Simulation summary

formula	symmetry	functional	formation energy per atom [eV/atom]	experimental value
Cl6Cu2FeK	P-1	r2SCAN+U+rVV10	-1.14	-
SrLaGe2	Pmc21	r²SCAN	-0.79	-
Al4GaV4	I4/mmm	r²SCAN	-0.24	-
AsCl2Cs5Se4	Amm2	r2SCAN+rVV10	-1.39	-
ClCs2F6Re	C2/m	r²SCAN	-2.55	-
HoInSe2	R-3m	r2SCAN+rVV10	-1.50	-
As3La6SeTe2	C2/m	r2SCAN+rVV10	-1.96	-
La16Al13	P-62m	r²SCAN	-0.42	-
F7HfRbYb	Cmcm	r²SCAN	-3.91	-
Ba2SrInO	P4/mmm	r2SCAN+rVV10	-1.45	-
CrO8P2SrZn	P-1	r2SCAN+U	-2.59	-
Bi2Ca4N	I4/mmm	r2SCAN+rVV10	-1.11	-
Ge4Ni4Sr	I4/m	r²SCAN	-0.32	-
AgAuLaSi2	I-4m2	r²SCAN	-0.61	-
AsGeP	P1	r2SCAN+rVV10	0.06	-
Rh2ZnAl	Pmma	r²SCAN	-0.86	-
RaCl2·2H2O	P21/c	r²SCAN	-1.67	RaCl2(H2O)2 (phase not stated): formation enthalpy -1464 kJ/mol (298 K)
Ge2Rh2Y	I4/mmm	r²SCAN	-0.96	-
CsSe3Ta	P63mc	r2SCAN+rVV10	-1.17	-
C3W2Yb2	C2/m	r²SCAN	-0.27	-
C21H13BF2N2S	P-1	r2SCAN+rVV10	-0.19	-
Mg2WN3	C2/c	r²SCAN	-0.94	-
AgCl4Cu	C2/c	r2SCAN+U+rVV10	-0.61	-
As4Rh6Yb	P-6m2	r²SCAN	-0.73	-